{"formula": "W4Te3Se9", "sg": "P1", "xc": "r2SCAN", "remark": "doubtful: it includes the strain energy of another functional's geometry", "alloy formation enthalpy from the Cmcm parent compounds WTe3 and WSe3 [meV atom⁻¹]": 5.055}